cubic Rb2SiH6 in No. 225 | DFT (PBEsol) | harmonic average of the effective mass of holes over crystal directions: 1.250 m0 | G_H: 10.81 GPa | polycrystalline Young's modulus (Hill): 27.28 GPa | elastic stiffness constant C11: 32.67 GPa | elastic stiffness constant C12: 12.28 GPa | elastic stiffness constant C44: 11.24 GPa